DFT results

Mn3Fe2Ni2 [R3m]
functional: HISS
density of states within about 0.2 eV of the Fermi level: 0.563 states/eV per atom